Computed values

- TiTaSi [Fddd]: r2SCAN+rVV10 DFT (r2SCAN+rVV10) work of adhesion to the copper (111) surface 4.02 J m⁻², wetting ratio W_ad/2γ with Cu(111) (r²SCAN+rVV10) 1.078
- orthorhombic Si2N2O(110)/tetragonal GeO2(100) stack: r2SCAN+rVV10 work of separation 1.30 J m⁻², closest atomic contact across the interface 1.70 Å, interface dipole potential step ΔV 0.238 eV
- Fm-3m ThSe(100) on P-3m1 SnS2(0001): r2SCAN+rVV10 with HSE06 band edges (remark: this method failed a lab check: a barrier's change between two metals on one substrate) Φ_Bn 0.946 eV, Φ_Bp 1.34 eV
- orthorhombic AlInN2(010) [wurtzite (10-10)] contacted by orthorhombic IrSi(101): r2SCAN+rVV10 with HSE06 band edges (remark: this method failed a lab check: a barrier's change between two metals on one substrate) Φ_Bn 0.222 eV, Φ_Bp 2.29 eV
- P4/nmm LaCuOSe(100) on C2/m Ga2O3(100): r2SCAN+rVV10 with HSE06 band edges barrier height for holes going from LaCuOSe to Ga2O3 2.93 eV, barrier height for electrons going from Ga2O3 to LaCuOSe 1.38 eV
- LaSnBi [Cmcm]: PBEsol modulus of rigidity (G) 34 GPa, Young's modulus E 86 GPa
- α-BiNbO4(010)/rhombohedral MgB9N(0001) junction: r2SCAN+rVV10 with HSE06 band edges barrier height for holes going from BiNbO4 to MgB9N -2.34 eV, barrier height for electrons going from MgB9N to BiNbO4 -0.549 eV
- Fm-3m Pt(111) on P212121 BaGeO3(001): r2SCAN+rVV10 with HSE06 band edges (remark: this method failed a lab check: a barrier's change between two metals on one substrate) Φ_Bn 2.15 eV, Φ_Bp 3.36 eV
- α-W(110)/fcc Pd(110) stack, fit 2: r2SCAN+rVV10 work of separation 4.71 J m⁻², closest atomic contact across the interface 2.43 Å, contact potential difference Φ(W) − Φ(Pd) 0.0569 eV
- orthorhombic SrSn(010)/δ-Ni2Si(101) stack: r2SCAN+rVV10 work of separation 1.63 J m⁻², closest atomic contact across the interface 2.65 Å, contact potential difference Φ(SrSn) − Φ(Ni2Si) -2.75 eV
- hexagonal TaS2(0001)/cubic LiI(110) stack, fit 3: r2SCAN+rVV10 closest atomic contact across the interface 3.22 Å, interface dipole potential step ΔV 0.240 eV
- hexagonal Ti2AlC(0001)/cubic K2Pt(111) stack: r2SCAN+rVV10 closest atomic contact across the interface 2.64 Å, interface dipole potential step ΔV 2.83 eV
- tetragonal Ca4As2O(001)/TiO2(100) [P42/mnm] junction: r2SCAN+rVV10 with HSE06 band edges barrier height for holes going from Ca4As2O to TiO2 2.89 eV, barrier height for electrons going from TiO2 to Ca4As2O 1.38 eV
- rhombohedral AgScO2(0001) contacted by hexagonal C(0001): r2SCAN+rVV10 with HSE06 band edges (remark: this method failed a lab check: a barrier's change between two metals on one substrate) Φ_Bn 2.93 eV, Φ_Bp 0.588 eV
- monazite NdPO4(001)/scheelite-type HfGeO4(112) junction: r2SCAN+rVV10 with HSE06 band edges (remark: 4f levels left out) barrier height for holes going from NdPO4 to HfGeO4 -0.661 eV, barrier height for electrons going from HfGeO4 to NdPO4 0.611 eV
- R-3m NiBr2(0001) on P212121 BeO2H2(001): r2SCAN+rVV10 work of separation 0.195 J m⁻², closest atomic contact across the interface 2.68 Å, interface dipole potential step ΔV -0.0780 eV
- bilayer with CaFI on top of ZrSSe: r2SCAN+rVV10 with HSE06 band edges (remark: this method failed a lab check: barrier for holes) barrier height for holes going from ZrSSe to CaFI 0.708 eV
- Pd(111)/SnO2-terminated BaSnO3(001) (cubic perovskite structure): r2SCAN+rVV10 interface distance d_int 2.19 Å
- Sc2CrC3 [Pbam]: r2SCAN largest local moment 1.04 Bohr magnetons, spontaneous magnetization 0.19 T, spin polarization ratio at the Fermi energy (absolute value) 15 %, energy by which FM order is favored over the best competing order 6 meV per magnetic atom
- tetragonal ThOTe(001)/rock-salt LiF(100) stack: r2SCAN+rVV10 work of separation 0.235 J m⁻², closest atomic contact across the interface 3.20 Å, interface dipole potential step ΔV 0.0701 eV
- K in Cu at 600 K: r2SCAN ΔG_seg (bulk → GB) -1.81 eV, ΔE_seg (deepest site) -1.99 eV, volume change per dissolved impurity atom 16.7 Å3
- TaN(10-10) [P-6m2]/orthorhombic PtF4(100) stack: r2SCAN+rVV10 (remark: this method failed a lab check: work of separation) work of separation 1.22 J m⁻²
- monoclinic As2Te3(100) contacted by fcc Au(111): r2SCAN+rVV10 with HSE06 band edges (remark: this method failed a lab check: a barrier's change between two metals on one substrate) Φ_Bn 0.0737 eV, Φ_Bp 0.591 eV
- tetragonal Nb3B2(111)/hexagonal SrPd5(10-10) stack: r2SCAN+rVV10 work of separation 4.94 J m⁻², closest atomic contact across the interface 2.08 Å, contact potential difference Φ(Nb3B2) − Φ(SrPd5) -1.14 eV